Calculated properties

With r2SCAN+rVV10, we obtain for a substrate-free film of 6 cation layers cut parallel to (0001) from a wurtzite-type ZnO crystal (P63mc) (2×2 cell (36 Å²), adsorbed ion pairs at 3 per cell, F⁻ on the positive face, H⁺ on the negative face) (remark: not checked against measurements) a mean bond length in cation layer 1 (counted from the polarization's positive face) of 2.066 Å, a mean bond length in cation layer 2 (counted from the polarization's positive face) of 1.974 Å, a mean bond length in cation layer 3 (counted from the polarization's positive face) of 1.975 Å, a mean bond length in cation layer 4 (counted from the polarization's positive face) of 1.975 Å, a mean bond length in cation layer 5 (counted from the polarization's positive face) of 1.978 Å and a mean bond length in cation layer 6 (counted from the polarization's positive face) of 1.970 Å.